{"formula": "GaIrRhSc", "sg": "Pmmm, no. 47", "xc": "DFT (r2SCAN)", "absorption cross section per particle volume (C_abs/V) for a small sphere immersed in water, 400 to 700 nm [μm²/μm³]": 13, "absorption cross section per particle volume (C_abs/V) for a small sphere immersed in water, 700 to 1350 nm [μm²/μm³]": 4.5}